Calculated properties

compound, symmetry, case, theory, remark, result
α-cristobalite SiO2(101) with 4.9 single silanols per nm², -, "reaction O-Co(C5H5)* + MeOH → O-Co(OMe)* + CpH (co-reactant's ligand exchange; following O-H* + CoCp2 → O-Co(C5H5)* + CpH; the grafted Co is bonded to one O and one OH of the surface), 1.63 nm² cell", transition-state theory on RPBE//r²SCAN+rVV10, r2SCAN+rVV10 missed its lab check on barriers; a spin crossing wasn't calculated; its electronic state is in doubt; the reference surface isn't in its lowest form; the reference surface relaxed to a lower form, log10 of the rate constant in s⁻¹ from the adsorbed state at 100 °C -5.0; log10 of the rate constant in s⁻¹ from the adsorbed state at 200 °C -1.3; log10 of the rate constant in s⁻¹ from the adsorbed state at 300 °C 1.2; log10 of the rate constant in s⁻¹ from the adsorbed state at 400 °C 2.9
corundum (Al2O3), -, "Ta_Al defect, neutral, 2 unpaired electrons", DFT-HSE06, the force constants are rough, Ta–O stretching force constant for the nearest O atom 13.8 eV/Å²; Ta–O stretching force constant for the 2nd nearest O atom 14.7 eV/Å²; Ta–O stretching force constant for the 3rd nearest O atom 12.1 eV/Å²; Ta–O stretching force constant for the 4th nearest O atom 8.9 eV/Å²; Ta–O stretching force constant for the 5th nearest O atom 8.0 eV/Å²; Ta–O stretching force constant for the 6th nearest O atom 11.1 eV/Å²
h-BN, -, "H_i–C_B complex, at the measured lattice, charge +1, spin 1/2, about C3v symmetry, nucleus: B with 3 N at 1.43 to 1.47 Å, 2.9 Å from the atom with the most spin, mean of 6 alike", PBEsol on HSE06 geometries, this charge is never the stable one, isotropic hyperfine parameter a for ¹¹B -4.50 MHz; A_dip(¹¹B) (A∥ = A_iso + 2A_dip) 0.79 MHz; nuclear quadrupole coupling constant of ¹¹B 3.28 MHz; net unpaired spin inside the atomic Voronoi polyhedron 0.003 electrons
amorphous In-Ga-Zn oxide (In:Ga:Zn = 10:1:1), -, "In atom (bonded to 6 O; to 5 O without the defect; 2.55 Å from the defect) at interstitial H (charge -1; as a hydroxyl; nearest metals In at 2.5 Å, In at 2.7 Å, In at 2.8 Å, Ga at 2.8 Å and Ga at 2.9 Å)", HSE06 on r²SCAN geometries, "such values missed their lab check, which had only other elements; a learned potential made the glass; it may ionize in a larger cell; metals trap two of the electrons, and in HSE06 such forms are almost never as stable as charge +1", ¹¹⁵In nuclear quadrupole coupling constant (C_Q) -220 MHz
4H-SiC, -, "carbon vacancy complexed with vanadium substituting for silicon, 4H polytype, charge +1, spin 1, on the hexagonal site of C and the hexagonal site of Si, about C3v symmetry, nucleus: V with 3 C at 2.01 to 2.02 Å, part of the defect and with the most spin", DFT-HSE06, not checked against measurements, eQV_zz/h (⁵¹V) -2.51 MHz; quadrupolar asymmetry parameter ηQ 0.00
SiH3N(CH3)2 adsorbed on Ru/Si-terminated CsCl-type RuSi(110) precovered with 4.1 N(CH3)2 per nm², -, 0.97 nm² cell, rev-vdW-DF2, "the surface itself rearranges; the layer rearranges into a higher form than its reference, and a lower one may exist; a pose with a barely broken bond is lower; an adsorbed state may be short-lived", nearest-neighbour Si_ads–Ru_surf distance 2.40 Å; nearest-neighbour H_ads–Ru_surf distance 1.65 Å; C–N bond length in the adsorbate 1.45 Å; N–Si bond length in the adsorbate 1.75 Å; maximum Si-H bond length within the adsorbate 1.87 Å
wurtzite ZnO, "P63mc, no. 186", "Ni_i defect, charge +2, 2 unpaired electrons, no free-carrier scattering, 1e20 defects/cm³", PBEsol (partly with r²SCAN force constants) + T-matrix and Boltzmann transport, the same calculation in r2SCAN missed its lab check on dopants that give free carriers; the defect's scattering is probably a little low; leaves out scattering by the defect's spin or reorientation; the longest shear waves are probably too slow, average phonon-defect scattering rate at 0.5 THz due to force-constant changes only 0.027 ns⁻¹; average phonon-defect scattering rate at 1 THz due to force-constant changes only 0.47 ns⁻¹
adsorbate-free GaAs(110), -, "reaction Zn(CH3)2(g) → ZnCH3* + CH3* (dissociative adsorption; ZnCH3 goes to the As atom and CH3 to the Ga atom) at two top atoms that face each other across a trough (bare Ga and bare As), 1.35 nm² cell", RPBE//r²SCAN+rVV10, not checked against measurements, adsorption energy before reaction (negative if bound) 0.24 eV; reaction energy relative to the separated reactants 0.03 eV
gas-phase abstraction Sc(acac)3 + CH3 → Sc(CH3C(O)CHC(CH2)O)(acac)2 + CH4, -, acac: acetylacetonate, r²SCAN-D4//ωB97X-D3(BJ), the same calculation in ωB97M-V missed its lab check on transition metals' reaction enthalpies, H(products) − H(reactants) at 298 K -48.2 kJ mol⁻¹
cleavage by aqueous HF of the Ge–N bond in a GeF3-NH2 cluster modeling the oxidized surface of germanium nitride, -, "3 further explicit waters, etchant at 1 mol/L, an alternative to the lowest path found, associative path", ωB97M-V/C-PCM//B3LYP-D4, this method missed its lab check, Gibbs free energy barrier at 25 °C (largest rise from the reactants or any preceding minimum) 96.2 kJ mol⁻¹
diffusion of the pair of substitutional Mo and a vacancy on Ti sites along the (131) twin boundary in C54 TiSi2, -, with a the shortest axis and c the longest, RPBE, not checked against measurements; a path might leave an antisite behind; may depend on the cell's width; a lower path may exist, "migration barrier in the plane, perpendicular to [10-1] 4.61 eV; minimum migration barrier over directions, relative to the bulk value -0.51 eV; migration barrier in the easiest direction minus the bulk's, plus the segregation energy -1.53 eV"
reaction Ru(chd)(CO)3* → Ru(cyclo[CH2CHCHCHCHCH])(CO)3* + H* on Al-terminated RuAl(100) precovered with 1.2 chd per nm², -, "1.61 nm² cell, chd: 1,3-cyclohexadiene", rev-vdW-DF2, -, "stretched C-H bond length in the TS geometry (bond breaking) 1.80 Å; imaginary frequency of the transition state (magnitude, rigid slab) 315 1/cm; net adsorbate charge at the transition state from Bader analysis -2.64 e; zero-point energy correction to the forward activation energy -0.22 eV"
ferroelectric orthorhombic HfO2, -, "Mg_Hf defect, net spin 0 μB at charge 0 and 1 μB at charge -1", HISS, one charge is never the lowest (negative U); such values missed their lab check, "E(q = -1, Req of q = 0) − E(q = -1, Req of q = -1) 4.74 eV"
amorphous In-Zn-O with In:Zn = 5:1, -, "O atom (bonded to 4 In; 3.75 Å from the defect) at an O vacancy with one H 3.4 Å away (charge -1; as H on metal; the missing O was bonded to 3 In and 1 Zn; the metals nearest to the vacant site are In at 1.7 Å, In at 2.0 Å, In at 2.4 Å, In at 2.5 Å and Zn at 3.7 Å)", DFT-r2SCAN, "such values missed their lab check; a learned potential made the glass; the structure isn't a minimum in HSE06; it may ionize in a larger cell; metals trap two of the electrons, and in HSE06 such forms are almost never as stable as charge +1", ¹⁷O quadrupolar coupling constant C_Q 2.36 MHz; ηQ 0.74
bare (0001)-oriented β-Si3N4 surface, -, "Ge atom (bonded to 4 H) of intact adsorbed GeH4, coverage 0.67 per nm²", r²SCAN ΔSCF on r²SCAN+rVV10 geometries, "not checked against measurements; the surface is metastable, as it has a lower form; a 3p hole stands in for the 3d one; at best metastable, as a reacted form is lower", germanium 3d5/2 core-electron binding energy shift (ΔCEBE) from Ge bonded to 4 H in gaseous GeH4 -0.27 eV; ΔBE_initial(Ge 3d5/2) vs. Ge bonded to 4 H in GeH4(g) 1.65 eV; screening term in ΔEB(Ge 3d5/2) relative to Ge bound to 4 H in GeH4(g) -1.92 eV
SiH2I2 adsorbed on Ni-terminated δ-Ni2Si(100) (axes b < a < c) precovered with 22.9 Ni per nm², -, 1.05 nm² cell, optB88-vdW//rev-vdW-DF2, the same calculation in rev-vdW-DF2 missed its lab check on clean surfaces; it may split as it lands; an adsorbate has partly split; an adsorbed state may be short-lived; it binds differently on the clean surface, ΔΔE_ads vs. clean surface (positive = weaker binding) 0.91 eV
m-ZrO2, -, Be_Zr defect, DD-RSH-CAM, this charge state isn't settled, "Δr(Be) from the lattice site, q = +2 1.14 Å"
gaseous W(CO)5(NMe3), -, name: pentacarbonyl(trimethylamine)tungsten, binary-encounter-Bethe (BEB) theory on G0W0 levels//ωB97X-D3(BJ), not checked against measurements, Maxwellian EII rate coefficient at kT_e = 2 eV 1.8e-15 m³/s; Maxwellian EII rate coefficient at kT_e = 3 eV 9.4e-15 m³/s; Maxwellian EII rate coefficient at kT_e = 5 eV 4.8e-14 m³/s; Maxwellian EII rate coefficient at kT_e = 10 eV 2.3e-13 m³/s
polar Pca2₁ phase of ZrO2 with 6.25 cat.% Ga and compensating vacancies on 1.56% of O sites, -, "(001) film at +1% biaxial strain, one quasi-random Zr30Ga2O63 cell, uniform polarization reversal with the polar and spacer layers swapping roles", DFT-PBEsol, not checked against measurements, "ferroelectric switching energy barrier 19.6 meV per formula unit; energy offset of the reversed-polarization state from the starting state, without dopant migration 16.2 meV per formula unit; half of the polarisation reversal 2P_s along the c-axis 39.7 μC cm⁻²"
amorphous In2O3, -, "O atom (bonded to 4 In; 2.44 Å from the defect) at interstitial H (charge -1; as a hydroxyl; nearest metals In at 2.6 Å, In at 2.7 Å, In at 2.7 Å, In at 2.9 Å and In at 2.9 Å)", DFT-r2SCAN, "not checked against measurements; a learned potential made the glass; metals trap two of the electrons, and in HSE06 such forms are almost never as stable as charge +1; includes a lasting rearrangement of the glass; without the cell's charged background, about 0.2 eV higher per unit of positive charge; with the core hole its sign may differ", "initial-state O 1s core-level shift (CLS) from the mean O binding energy in the defect-free film -0.34 eV; O 1s binding energy shift without final-state effects, relative to the same atom in the absence of the defect -0.31 eV"
OOH/Rh(111) (methylcyclopentadienyl precoverage 1.9 nm⁻²), -, 1.57 nm² cell, r²SCAN+rVV10//rev-vdW-DF2, the same calculation in rev-vdW-DF2 missed its lab check on clean surfaces; an adsorbed state may be short-lived; the slab's lower magnetic state isn't used, E_form using H2O gas and H2 gas as references 2.95 eV
rhombohedral perovskite LaAlO3, -, "V_La–N_O complex, in its lowest form at each charge", DFT-HSE06, its two charges lie on unlike sites or axes; not checked against measurements, charge-state transition level (2+/1+) referenced to the VBM 1.40 eV
PtCoO2, "R-3m, no. 166", "decohesion between adjacent (0001) planes, delafossite structure, cut between atomic planes 2.00 Å apart, with O outermost on one side and Pt on the other", DFT-r2SCAN, -, areal density of broken bonds 14.5 per nm²; longitudinal elastic constant normal to the plane 707 GPa
amorphous In-Ga-O with In:Ga = 1:1, -, "In atom (bonded to 5 O; to 6 O without the defect; 2.42 Å from the defect) at an O vacancy (charge 0; the missing O was bonded to 3 In and 1 Ga; nearest metals Ga at 1.5 Å, In at 2.0 Å, In at 2.4 Å, In at 2.5 Å and Ga at 3.5 Å)", DFT-r2SCAN, "such values missed their lab check, which had only other elements; a learned potential made the glass", ¹¹⁵In nuclear quadrupole coupling constant (C_Q) 192 MHz; ηQ 0.41